Calculated properties

* MgZr, (001)-oriented film, about 10 Å thick ({100} on the underlying cubic axes), with Zn for the outermost Mg: EV93 electronic density of states near the Fermi level (within about 0.2 eV) 1.137 states/eV per atom
* Li4NbFe3O12 (P2), neutral Fe-on-Li antisite (site 4 of 4), 40-atom cell, from the pure elements: r2SCAN+rVV10 (remark: not the ground state; doubtful: it includes the strain energy of another functional's geometry) formation energy -0.51 eV
* monoclinic Ba2GaSnAs (P21/m, monoclinic): DFT-PBEsol (remark: without LO-TO splitting) ω_max(Γ) 257 cm-1
* Sc3Hf2NbN6 (C2/m): DFT-PBEsol electronic density of states near the Fermi level (within about 0.4 eV) 0.289 states/eV per atom, polycrystalline shear modulus in the Voigt-Reuss-Hill approximation 177.2 GPa, Young's modulus (Voigt–Reuss–Hill average) 431.0 GPa, Poisson's ratio (Voigt–Reuss–Hill average) 0.216, longitudinal wave speed cL in a polycrystal 7.648 km s⁻¹, polycrystalline transverse sound velocity 4.601 km s⁻¹
* monoclinic SnSi3C (Cm, monoclinic), neutral point defect V_Si (site 4 of 6), 30-atom cell: hybrid DFT (HSE06) (remark: doubtful: the cells may differ in a second way, such as a distortion that only some of them made, so their differences needn't come from the stated change) electronic density of states near the Fermi level (within about 0.4 eV) 0.095 states/eV per atom
* orthorhombic Ca2RuIrSn4 (Amm2, orthorhombic), point defect Hf_Ca (next to 3 Ir and 10 Sn), 1 in 8: DFT-PBEsol electronic density of states near the Fermi level (within about 0.4 eV) 0.450 states/eV per atom
* YHOSe (P21/m), (010) surface, 13.8 Å film: DFT (r2SCAN) IP 5.05 eV
* tetragonal Ag8In (100) surface (I4/mmm, tetragonal), 17.3 Å film: DFT-PBEsol surface energy per unit area 1.11 J m-2
* HfTi2B4 (Immm), Zr substituting for Ti, 1 in 10: r2SCAN+SOC electronic density of states near the Fermi level (within about 0.4 eV) 0.345 states/eV per atom
* CrB-type SrGe (001) surface, 10.3 Å film: DFT-PBEsol work function Φ 3.05 eV
* monoclinic ScZrFeSiGe (Cm, monoclinic): MACE-MPA-0 (machine-learned potential) B0 124 GPa
* cubic Ta4SiSe8 (001) surface (F-43m, cubic), 10.3 Å film: rVV10 (remark: doubtful: the gap is so narrow that the bands may be crossed or inverted) computed Eg 0.09 eV
* Zr2MnRh (P4/mmm), (110) surface, 9.0 Å film: DFT (r2SCAN) computed Eg 0.00 eV
* hexagonal CuZn15 (P-6m2, hexagonal), point defect Sn_Zn (site 1 of 5), 1 in 45: DFT-PBEsol (remark: doubtful) substitution energy E_sub 1.20 eV
* BaAg2GeSeTe3 (P1), Br substituting for Te (site 3 of 3), 1 in 12: hybrid DFT (HSE06) computed highest occupied to lowest unoccupied eigenvalue gap 0.000 eV
* Ge3C5 (Cm): TPSS (remark: doubtful: the cell and its end members may not have kept one structure) ΔH_mix from the P63/mmc end members Ge and C 687.4 meV atom⁻¹
* tetragonal AuAl (P4/nmm, tetragonal): DFT (r2SCAN) unit-cell edge length a 3.568 Å, lattice constant c 5.263 Å, density 11.10 g cm⁻³, average nearest-neighbour interatomic distance 2.570 Å, minimum interatomic distance 2.570 Å; vs expt.: AuAl (distorted MnP (B31) type, P21/m): density = 11 g/cm³ (X-ray density, Guinier X-ray diffraction)
* monoclinic ZnHgIn8Sb8Se2 (Cm, monoclinic): DFT-PBEsol E_form -0.11 eV per atom
* In2Ga6Se7S, two-dimensional (2D) nanosheet: DFT-PBEsol CBM depth below vacuum 3.96 eV
* monoclinic Ti3RhCo5Ir3 (P2/m, monoclinic): DFT (r2SCAN) E_form -0.40 eV per atom
* trigonal Ga3Al3N4As2 (P3m1, trigonal): optB88-vdW electronic density of states near the Fermi level (within about 0.4 eV) 0.113 states/eV per atom
* tetragonal La3CoBi (I4/mcm, tetragonal): DFT-PBEsol E_form -0.50 eV per atom
* ZrTiAs2 (R3m): GAM electronic density of states near the Fermi level (within about 0.4 eV) 0.390 states/eV per atom
* cubic RhNi3 (Pm-3m, cubic): PBEsol+SOC magnetic moment per atom 0.61 Bohr magnetons per atom